First-principles data

gallium oxide (R3m), same cell size and shape as Al2O3 | DFT (r2SCAN) | mean distance to the nearest neighbour: 1.864 Å | mean distance from the Ga site to its first shell of neighbours: 1.904 Å
ordered Sn0.0625Ge0.0625Si0.875 (P-42m), +4.5% [001] uniaxial strain, lateral dimensions fixed | DFT (r2SCAN) | mean distance to the nearest neighbour: 2.414 Å | shortest distance from Si to its first shell of neighbours: 2.399 Å | longest distance from Si to its first shell of neighbours: 2.566 Å